DFT results

Q: What does DFT (r2SCAN) give for the V_Sc (q = 0) defect in monoclinic Sc4MgO in C2/c, #15 (8f (0.11, 0.07, 0.94), under scandium-rich growth conditions)?
A: The formation energy is 1.69 eV.

Task: estimate the DFT (r2SCAN) result for the V_S (q = 0) defect in tetragonal Cu2BeSiS4 in I-42m, #121 (sulfur chemical potential at its upper limit).
Answer: formation energy 2.85 eV

Q: What does DFT (r2SCAN) give for the V_O (q = 0) defect in rock salt BaO (oxygen chemical potential at its upper limit)?
A: The formation energy is 5.82 eV.

Task: estimate the r2SCAN+U result for a neutral V vacancy in VSb2O5 in Pnma (V-rich).
Answer: formation energy 5.90 eV

Task: estimate the DFT (r2SCAN) result for the V_O (q = 0) defect in orthorhombic Sr2SnO4 in Cmce, #64 (8e site (0.25, 0.48, 0.25), under O-rich conditions).
Answer: formation energy 4.75 eV

Q: What does DFT (r2SCAN) give for a neutral Pt vacancy in TaPt2 in Cmcm (Pt-rich)?
A: The formation energy is 2.00 eV.

Task: estimate the DFT (r2SCAN) result for a neutral Ca vacancy in Ca2V2O7 in P-1 (site 2i at 0.24 0.84 0.83, Ca-rich).
Answer: formation energy 10.76 eV

Q: What does r2SCAN+rVV10 give for the V_S (q = 0) defect in monoclinic SiS2 in P21/c, #14 (4e site (0.25, 0.14, 0.49), under S-rich conditions)?
A: The formation energy is 2.30 eV.

Task: estimate the r2SCAN+U result for the V_Co (q = 0) defect in monoclinic CoTi2O2(PO4)2 in P21/c, #14 (cobalt chemical potential at its upper limit).
Answer: formation energy 4.52 eV

Task: estimate the DFT (r2SCAN) result for the V_Cu (q = 0) defect in orthorhombic Ba2CuO3 in Immm, #71 (copper chemical potential at its upper limit).
Answer: formation energy 1.30 eV

Q: What does DFT (r2SCAN) give for the V_Gd (q = 0) defect in tetragonal Gd2ReO5 in P4/n, #85 (gadolinium chemical potential at its upper limit)?
A: The formation energy is 10.70 eV.

Task: estimate the DFT (r2SCAN) result for the V_Se (q = 0) defect in orthorhombic CaSeO4 in Cmce, #64 (selenium chemical potential at its upper limit).
Answer: formation energy 6.47 eV